ωB97M-V without VV10//ωB97X-D3(BJ) predicts that gaseous SeMe(NHtBu) (name: (tert-butylamido)(methyl)selenium) (remark: not checked against measurements) has an average static electronic dipole polarizability of 15.2 Å³.
ωB97M-V without VV10//ωB97X-D3(BJ) predicts that gaseous ZrPh(OMe)3 (name: trimethoxo(phenyl)zirconium) (remark: not checked against measurements) has an average static electronic dipole polarizability of 25.1 Å³.
ωB97M-V without VV10//ωB97X-D3(BJ) gives gaseous Pt(CO)3(NMe3) (name: tricarbonyl(trimethylamine)platinum) (remark: not checked against measurements) an average static electronic dipole polarizability of 19.6 Å³.
ωB97M-V without VV10//ωB97X-D3(BJ) gives gaseous TiCl4(py) (name: tetrachloro(pyridine)titanium) (remark: not checked against measurements) an average static electronic dipole polarizability of 23.9 Å³.